[rev-vdW-DF2] amorphous SiO2 with 4.1 OH per nm², band of the bend of OH bonded to Si (the highest in wavenumber of 3 such; one mode per cell) at the reacting site before the step O-H* + SiMe3(OEt) → O-SiMe2(OEt)* + CH4, 1.5 nm² cell (remark: such values missed their lab check in r2SCAN+rVV10; one small patch, and a learned potential made the glass): harmonic wavenumber = 1143 cm-1